Simulation summary

At the vdW-DF-C09 level, the (001) ε-FeSi-type nickel monosilicide surface (6.7 Å slab) shows an average DOS within approximately ±0.2 eV of the Fermi level of 0.376 states/eV per atom.
At the DFT-LDA level, SnCu3 (P6_3/mmc, no. 194) shows an average DOS within approximately ±0.2 eV of the Fermi level of 0.251 states/eV per atom.
At the DFT (PBE) level, the (100) surface of W2MoSi6 (C2/m) (11.8 Å film) shows an average DOS within approximately ±0.2 eV of the Fermi level of 0.352 states/eV per atom.
According to DFT (PBEsol), the (10-10) Ti2CO surface (R-3m, no. 166) (5.2 Å slab) has an average DOS within approximately ±0.2 eV of the Fermi level of 0.611 states/eV per atom.
At the RPBE level, the (001) face of tantalum disilicide (TaSi2) (I4/mmm, no. 139) (16.3 Å slab) shows an average DOS within approximately ±0.2 eV of the Fermi level of 0.300 states/eV per atom.
According to DFT-LDA, the (11-20) surface of InGaAsSb (R3m) (6.4 Å film) (remark: doubtful) has an average DOS within approximately ±0.2 eV of the Fermi level of 0.096 states/eV per atom.
According to PW91, hexagonal molybdenum phosphide has an average DOS within approximately ±0.2 eV of the Fermi level of 0.384 states/eV per atom and a mean Fermi velocity ⟨vF⟩ of 6.270 10⁵ m/s.
At the DFT (PBEsol) level, the (101) surface of Th3Ge2 (P4/mbm) (7.3 Å film) shows an average DOS within approximately ±0.2 eV of the Fermi level of 0.916 states/eV per atom.
According to LDA (VWN), the (010) FeB-type hafnium monosilicide surface (7.5 Å slab) has an average DOS within approximately ±0.2 eV of the Fermi level of 0.500 states/eV per atom.
According to optB86b-vdW, the (11-20) surface of AlZr (P-6m2) (7.7 Å film) has an average DOS within approximately ±0.2 eV of the Fermi level of 0.810 states/eV per atom.
According to DFT (PBE), the (110) Heusler compound Ru2CrSi surface (8.3 Å slab) (remark: not the ground state) has an average DOS within approximately ±0.2 eV of the Fermi level of 0.890 states/eV per atom, a DOS spin polarization near EF of 51.99 % and a maximum site-projected spin moment of 2.196 μ_B.
According to DFT-LDA, the (101) ZrGeSb surface (P4/nmm, no. 129) (6.9 Å slab) has an average DOS within approximately ±0.2 eV of the Fermi level of 0.445 states/eV per atom.
According to DFT-LDA, a sheet of Fe2SSe (P4mm) (2 layers) (remark: doubtful) has an average DOS within approximately ±0.2 eV of the Fermi level of 0.629 states/eV per atom.
At the DFT (PBE) level, PtTe (R-3m, no. 166) shows an average DOS within approximately ±0.2 eV of the Fermi level of 0.467 states/eV per atom and a mean Fermi velocity ⟨vF⟩ of 8.049 10⁵ m/s.
At the DFT-LDA level, the (100) ZnPtZr4 surface (C2/m, no. 12) (5.4 Å slab) (remark: doubtful: the cell's symmetry or starting geometry may have kept it from a lower structure) shows an average DOS within approximately ±0.2 eV of the Fermi level of 1.467 states/eV per atom.
At the optB86b-vdW level, the (0001) Fe4Mn3 surface (R-3m, no. 166) (11.2 Å slab) (remark: doubtful) shows an average DOS within approximately ±0.2 eV of the Fermi level of 1.185 states/eV per atom, a DOS spin polarization near EF of 23.54 % and a maximum site-projected spin moment of 2.602 μ_B.
At the DFT (PBEsol) level, the (001) Pt2Mo-type Ni2V surface (Immm, no. 71) (15.0 Å slab) shows an average DOS within approximately ±0.2 eV of the Fermi level of 1.086 states/eV per atom.
At the r2SCAN meta-GGA level, TlCr2 (I4/mmm, no. 139) shows an average DOS within approximately ±0.2 eV of the Fermi level of 0.785 states/eV per atom and a mean Fermi velocity ⟨vF⟩ of 3.504 10⁵ m/s.
According to DFT (PBEsol), dhcp cobalt (P6_3/mmc, no. 194) has an average DOS within approximately ±0.2 eV of the Fermi level of 0.866 states/eV per atom, a DOS spin polarization near EF of -64.91 % and a maximum site-projected spin moment of 1.694 μ_B. When Co (phase not stated) is measured, the ordered moment is 1.71 μB (for Co, spin moment, 3d plus 4s, neutron diffraction).
At the optB88-vdW level, the (110) WGeSi surface (I4mm, no. 107) (11.6 Å slab) shows an average DOS within approximately ±0.2 eV of the Fermi level of 0.613 states/eV per atom.
According to r2SCAN meta-GGA, a 2D form of TaAsCl (R3m, no. 160) (1L) has an average DOS within approximately ±0.2 eV of the Fermi level of 0.447 states/eV per atom.
At the DFT-LDA level, the (11-20) CrTiC2 surface (R-3m, no. 166) (5.9 Å slab) (remark: doubtful) shows an average DOS within approximately ±0.2 eV of the Fermi level of 0.589 states/eV per atom.
At the DFT-LDA level, a 2D form of Hg2AsI (R3m, no. 160) (1L) shows an average DOS within approximately ±0.2 eV of the Fermi level of 0.085 states/eV per atom.
According to PBE+D3(BJ), a 2D form of yttrium monochloride (YCl) (R-3m, no. 166) (1L) has an average DOS within approximately ±0.2 eV of the Fermi level of 1.584 states/eV per atom.